Simulation summary

the second transition state in the aqueous cleavage of the Si-H bond of Si(OSiH3)(SiH3)2-H (a cluster model of silicon's native oxide) by HF2⁻ (3 further explicit waters, etchant at 1 mol/L, associative path; at this point: Si-F forms, Si-H breaks and H transfer) was studied in B3LYP-D4/C-PCM, where its Si–H distance to the leaving group equals 1.904 Å and its imaginary frequency magnitude equals 422 cm-1.
Within RPBE, face-centered cubic lithium metal (remark: not checked against measurements) is found to have a squared Drude plasma energy of 43.4 eV².
Within ωB97M-V//PBE0-D3(BJ), the gas-phase reaction Si(GeH3)F3 → SiF3 + GeH3 is found to have a ΔH_diss(298 K) of the bond of 331.9 kJ mol⁻¹, a ΔG_r at 298 K and 1 bar of 284 kJ mol⁻¹, a ΔG_r at 500 K and 1 bar of 250 kJ mol⁻¹ and a ΔG_r at 700 K and 1 bar of 218 kJ mol⁻¹.
Within r2SCAN+rVV10, an isolated slab with 8 metal-atom layers built from bulk P21/c ZrO2 in the (-101) orientation (1×2 in-plane supercell, unpassivated) (remark: not checked against measurements) is found to have an out-of-plane distance between metal-ion layers 1 and 2, numbered from each free surface and averaged over the two of 1.739 Å, an out-of-plane distance between metal-ion layers 2 and 3, numbered from each free surface and averaged over the two of 1.867 Å, an out-of-plane distance between metal-ion layers 3 and 4, numbered from each free surface and averaged over the two of 2.008 Å and an out-of-plane distance between metal-ion layers 4 and 5, numbered from each free surface and averaged over the two of 1.912 Å.
Dichlorobis(cyclopentadienyl)hafnium adsorbed on a full inhibitor layer of acetylacetone (enol) (bound by Hacac → C5H7O2* + ½ H2; 2.7 per nm²) on clean W(110) surface (1.48 nm² surface unit cell, gas-phase pressure of 10 Pa) was studied in transition-state theory on rev-vdW-DF2//r2SCAN+rVV10 (remark: not checked against measurements; with estimated vibrations), where its log10 of the equilibrium site occupancy (fraction of sites) by the intact molecule at 250 °C, neglecting reactions equals -10.3.
N on O's site next to interstitial Ga in beta-Ga2O3 (space group C2/m) (charge +2, on the Ga site with 4 O at 1.84 to 1.87 Å and the O site with 3 Ga at 1.84 to 1.94 Å) was studied in r²SCAN (remark: such values missed their lab check), where its initial-state O 1s core-level binding-energy shift relative to the perfect crystal, averaged over 2 atoms 4.6 Å from the defect center equals 0.92 eV.
The reaction C3H9OSi* + H* → C3H10OSi at a full inhibitor layer of (dimethylamino)trimethylsilane (bound by SiMe3(NMe2) + H* → SiC3H9* + C2H7N; 2.8 per nm²) on Cu2O(100) model of the Cu native oxide, with 5.6 bridging OH sites per nm² (supercell area of 1.43 nm²) was studied in transition-state theory on optB88-vdW//r2SCAN+rVV10 (remark: r2SCAN+rVV10 missed its lab check on layers' densities and losses; a lower path may exist; an unconfirmed saddle; with estimated vibrations), where its Arrhenius E_a,fwd at 250 °C equals 1.96 eV, its lg(k_forward/s⁻¹) at 250 °C equals -5.5 and its log10 of the back-reaction rate constant in s⁻¹ at 250 °C equals 11.9.
The etch step (*O)SiF3 + HF(g) → *OH + SiF4(g) (HF breaking the last Si-O back bond; once the site has reacted with 2 HF) on amorphous SiO2 with an OH coverage of 4.1 nm⁻² (initial bond lengths at one Si site: Si–F 1.57, 1.57, 1.57 Å, Si–O 1.59 Å, cell area 1.45 nm²) was studied in transition-state theory on ωB97M-V//r2SCAN+rVV10 with a CCSD(T) cluster correction (remark: r2SCAN+rVV10 missed its lab check on barriers; one patch of a glass that a learned potential made; one site of one small amorphous model; the surface is metastable, as it has a lower form), where its log10 of the pseudo-first-order rate constant in s⁻¹ per free site, from the gas at 1 Torr and 250 °C equals -5.8, its log10 of the pseudo-first-order rate constant in s⁻¹ per free site, from the gas at 1 Torr and 600 °C equals -2.6, its log10 of the first-order rate constant in s⁻¹ for reaction of the adsorbed reactant at 25 °C equals -12.7, its log10 of the first-order rate constant in s⁻¹ for reaction of the adsorbed reactant at 250 °C equals -2.0 and its log10 of the first-order rate constant in s⁻¹ for reaction of the adsorbed reactant at 600 °C equals 3.8.
A C atom (in C4H12NSi; bonded to 3 H and C; one of 2 alike) of the adsorbed product of the step O-H* + SiH2(NEt2)2 → O-SiH2(NEt2)* + HNEt2 on hydroxylated α-Al2O3 (0001) facet with bridge-bonded OH at a surface concentration of 15.3/nm² (adsorbate coverage of 0.73 per nm²) was studied in r2SCAN+rVV10 (remark: the product may have lower forms), where its d_C-H equals 1.09 Å, its bond distance R(C–C) equals 1.52 Å and its vertical position with respect to the top non-H surface atom prior to adsorption equals 3.2 Å.
Within r²SCAN, an O atom (bonded to 3 In and 1 Ga; to 2 In and 1 Ga without the defect; 2.54 Å from the defect) at an O vacancy holding two H (charge 0; as two H on metals; the missing O was bonded to 3 In and 1 Ga; nearest metals Ga at 1.9 Å, In at 2.2 Å, In at 2.3 Å, In at 2.5 Å and In at 3.4 Å) in amorphous oxide of In and Ga in the atomic ratio 2:1 (remark: not checked against measurements; a learned potential made the glass; with the core hole its sign may differ) is found to have a ΔE_B(O 1s, initial state) with respect to the pristine-film O average of -0.24 eV and an initial-state chemical shift of the O 1s XPS binding energy from the same atom's defect-free value of 0.12 eV.
Within HSE, interstitial O in MgO (space group Fm-3m) (in its lowest form at each charge) (remark: the supercell may bias an open shell's anisotropy; not checked against measurements) is found to have a ΔE_form at ε_vol = -1.5% (hydrostatic), q = +1, E_F at VBM of 213 meV, a ΔE_form at ε_vol = +1.5% (hydrostatic), q = +1, E_F at VBM of -206 meV, an E_f(ε) − E_f(0) for charge state q = +1 with E_F at the VBM, biaxial strain ε = -2% in the (001) plane, most favorable orientation of 412 meV, an E_f(ε) − E_f(0) for charge state q = +1 with E_F at the VBM, biaxial strain ε = +2% in the (001) plane, most favorable orientation of -394 meV, a ΔE_form (-1% strain, uniaxial stress ∥ [110], q = +1, E_F at VBM, most stable orientation) of 91 meV and a ΔE_form (+1% strain, uniaxial stress ∥ [110], q = +1, E_F at VBM, most stable orientation) of -72 meV.
The reaction Ru(cymene)(chd) → Ru(cymene)* + chd* (Ru(cymene)(chd) = (1,3-cyclohexadiene)(p-cymene)ruthenium) at a full inhibitor layer of butanethiol (bound by BuSH → C4H9S* + ½ H2; 5.7 per nm²) on clean Ru(0001) surface (1.57 nm² surface unit cell, gas-phase pressure of 10 Pa) was studied in transition-state theory on r2SCAN+rVV10 (remark: not checked against measurements; a surface atom is drawn up, over an unknown barrier; from a constrained structure, not a true saddle; its electronic state is in doubt; the final products' energy is unknown; with estimated vibrations), where its log10 of the site-normalized net reaction rate in s⁻¹ at 150 °C, with competing channels neglected equals -97.5, its log10 of the site-normalized net reaction rate in s⁻¹ at 250 °C, with competing channels neglected equals -79.4 and its log10 of the site-normalized net reaction rate in s⁻¹ at 350 °C, with competing channels neglected equals -67.1.